When ordered Cd0.2Mg0.8O (space group #119) (+1.6% (001) biaxial strain) is calculated with B3LYP, the theoretical Eg is 3.78 eV.